Calculations on TaBaNO2 in Imma with HSE yield a median optical excitation energy of 7.186 eV.
Calculations on the point defect Br_Te in ZnSb2Te in R3m (site fraction 1/7) with BEEF-vdW yield a theoretical ε(lowest unoccupied) − ε(highest occupied) of 0.000 eV.
With optB86b-vdW, we obtain for Pt2Cu in C2/m a density of states N(E) averaged over approximately E_F ± 0.4 eV of 0.853 states/eV per atom.
With HSE, we obtain for the point defect V_N^{×} (next to 4 Ga) in GaInN2 in P-4m2 (32 atoms per supercell) (remark: doubtful) a net spin magnetization integrated over the cell of 0.500 μ_B and a largest local spin magnetic moment μ_spin of 0.038 μ_B.
With GGA-PBEsol, we obtain for the point defect F_O in MoCs2OBr5 in I4mm (site fraction 1/4) a substitution energy E_sub of -0.30 eV.
With GGA-PBEsol, we obtain for V substituting for Cu in 2H-ScCuO2 in P63/mmc (12.5% V) (remark: doubtful: the moment doesn't fit the electron count, so bands are partly filled on this k-mesh) a net spin magnetization integrated over the cell of 2.125 μ_B and a largest local spin magnetic moment μ_spin of 1.430 μ_B.
With GGA-PBEsol, we obtain for RuSrP in P4/nmm a density of states N(E) averaged over approximately E_F ± 0.4 eV of 0.549 states/eV per atom.
Calculations on the point defect In_Sn in SnSrF6 in Fm-3m (site fraction 1/4) with r²SCAN yield a net spin magnetization integrated over the cell of 0.979 μ_B and a largest local spin magnetic moment μ_spin of 0.153 μ_B.
Calculations on CoIr2Ru2 in R3m with MACE-MPA-0 (machine-learned potential) (remark: without LO-TO splitting) yield a highest Γ-point phonon frequency of 210 cm-1.
With DFT-LDA, we obtain for the point defect Au_Co (next to 5 Hf and 2 Zr) in Co2ZrHf3 in Pmc21 (site fraction 1/8) a density of states N(E) averaged over approximately E_F ± 0.4 eV of 0.794 states/eV per atom.
With r2SCAN+SOC, we obtain for a neutral Pd vacancy (6-fold site) in Sr3Pd8Au in C2/m (36-atom cell, from the pure elements) (remark: doubtful: it includes the strain energy of another functional's geometry) a ΔE_f of 0.83 eV.
With DD-RSH-CAM, we obtain for LiLa2FeO6 in R-3 (remark: not the ground state) a theoretical width of the largest electronic gap close to E_F of 1.747 eV, a theoretical ε(lowest unoccupied) − ε(highest occupied) of 1.747 eV and a largest local spin magnetic moment μ_spin of 3.486 μ_B.
Calculations on the (001) surface plane of SnTi2 in I4/mmm (4.5 Å thick film) with vdW-DF2 yield a density of states N(E) averaged over approximately E_F ± 0.2 eV of 1.857 states/eV per atom.
With DFT-LDA, we obtain for the point defect Bi_Te (next to 1 Cd and 3 Hg) in HgCd3S2Te2 in R3m (site fraction 1/8) (remark: doubtful: it includes the strain energy of another functional's geometry) a substitution energy E_sub of 1.10 eV.
With TM, we obtain for Cd3Zn4Te7 in R3m (remark: doubtful: it includes the strain energy of another functional's geometry) a formation energy from the elements of -0.32 eV per atom.
Calculations on the point defect Ni_Pt in Cu3Au-type InPt3 (site fraction 1/24) with r2SCAN+rVV10 yield a density of states N(E) averaged over approximately E_F ± 0.4 eV of 0.703 states/eV per atom.
Calculations on a neutral Te vacancy (site 1 of 3) in Sb2SSeTe in P1 (30-atom cell, from the pure elements) with r²SCAN (remark: doubtful: it includes the strain energy of another functional's geometry) yield a ΔE_f of 0.79 eV.
Calculations on the (11-20) surface of MnMoP2 in P63/mmc (8.0 Å film) with MACE-MPA-0 (machine-learned potential) yield a surface energy γ of 1.85 J m-2.
With HSE06+D3, we obtain for Zr4I8BrCl3 in Cm a cell volume per atom of 38.4 Å^3/atom.
Calculations on HfTaV in P3m1 with r²SCAN (remark: doubtful) yield a R at 589 nm of 53.53 %, a real part of the complex refractive index at 589 nm of 3.288, an extinction coefficient at 589 nm of 3.149, a real part of the complex refractive index at 193 nm of 1.418 and an extinction coefficient at 193 nm of 2.370.
Calculations on Sn4SbP2 in R-3m with r²SCAN (remark: without LO-TO splitting) yield a highest Γ-point phonon frequency of 216 cm-1.
Calculations on RhInSr3O6 in R-3c with r²SCAN yield a theoretical width of the largest electronic gap close to E_F of 2.158 eV and a theoretical ε(lowest unoccupied) − ε(highest occupied) of 2.158 eV.
With GGA-PBEsol, we obtain for Sc substituting for Mo (site 1 of 2) in δ-MoN in P63mc (1 in 16) (remark: doubtful: a reported test of magnetic order or of stability may not show what is said of it) a substitution energy E_sub of -2.13 eV.
Calculations on Al2Cu2NiPtTa2 in P-4m2 with GGA-PBEsol yield a cell volume per atom of 14.1 Å^3/atom.